Simulation summary

HSE06-D3(BJ)//r2SCAN+rVV10 with a CCSD(T) cluster correction run on hydroxylated α-cristobalite SiO2(101) (4.9 OH/nm², single silanols), etch step (*CH2)(*O)2SiF + CH3F(g) → (*CH2)(*O)SiF2 + *OCH3 (CH3F breaking the Si-O back bond; CH2 in place of one of the site's O neighbours), in-plane cell area of 1.63 nm² (remark: r2SCAN+rVV10 missed its lab check on barriers; a lower path may exist) finished: E(TS) − E(adsorbed reactants) = 3.65 eV, E(TS) − E(separated reactants) = 3.25 eV, reverse activation energy = 2.37 eV